compound & symmetry & case & experimental value & functional & computed band gap [eV] \\
\hline
CoGePtSi & P4mm, #99 & lattice fixed to that of PtTiGeSi & - & r2SCAN+SOC & 0.0 \\
Nb7Ta4 & P-1, #2 & -1.5% biaxial strain in (001), no Poisson relaxation & - & r2SCAN & 0.0 \\
HfLi4Sc5 & P4/mmm, #123 & lattice fixed to that of Sc5HfCu4 & - & HSE06 & 0.0 \\
Hf3TiSe5Te3 & P3m1 & +1.6% uniaxial strain along [1-100] & - & HSE06+D3(BJ) & 0.0 \\
L12 Pd3V & - & biaxially strained by +1% in the (001) plane & - & PBEsol+DMFT & 0.0 \\
LuNaO2 & I41/amd, #141 & - & - & PBEsol & 3.8 \\
BHf4N3 & Pm-3m, #221 & - & - & HSE12s & 0.0 \\
HfO8TiZr2 & C222, #21 & biaxially strained by +1.5% in the (010) plane & - & GW (G0W0 from r2SCAN) & 4.7 \\
auric chloride & P21/c, #14 & under uniaxial strain of -1% in the [100] direction & - & HSEsol & 2.5 \\
Co2GeRuSi2 & Amm2, #38 & under uniaxial strain of +1% in the [001] direction & - & PBEsol & 0.0 \\
AlBa2PSi & P21/m, #11 & - & - & HSE06 & 0.7 \\
In2PbTe4 & I422, #97 & lattice fixed to that of BaIn2Te4 & - & HSE06 & 1.3 \\
C2H2Cl4 & P21/c, #14 & at a pressure of 1 GPa & - & GW (G0W0 from r2SCAN) & 8.3 \\
MgSSeZn & Pm, #6 & biaxially strained by +0.8% in the (001) plane & - & DD-r2SCANH & 3.7 \\
AlGaIn2Se6 & R3m, #160 & under uniaxial strain of +0.75% in the [11-20] direction & - & HSE06+D3(BJ) & 1.4 \\
BiGa2Sr2 & Cmmm, #65 & biaxially strained by +3% in the (001) plane & - & HSE06 & 0.0 \\
BaGe2Ru2 & Fddd, #70 & at a pressure of 3 GPa & - & PBEsol & 0.0 \\
HfSSe & P63mc, #186 & - & - & rev-vdW-DF2 & 0.6 \\
HfTi3MoS10 & P3m1 & - & - & rev-vdW-DF2 & 0.0 \\
yttrium(III) phosphate & P6222, #180 & - & YPO4 (I41/amd): band gap 8.1 eV & DD-RSH-CAM & 9.3 \\
CeP4Rh4Y3 & C2, #5 & +2% biaxial strain in (001), no Poisson relaxation & - & HSE06 & 0.0 \\
MnFe2Co4Pd2 & P3m1 & - & - & r2SCAN & 0.0 \\
HfPt2Se6 & C2/m & - & - & r2SCAN+rVV10 & 0.7 \\
BaGeLi2S3Se & Cm, #8 & - & - & r2SCAN & 2.3 \\